## Pt2Ti2SiGe (space group P-4m2, no. 115)
PBEsol results
remark: doubtful
static dielectric constant ε0: 23.5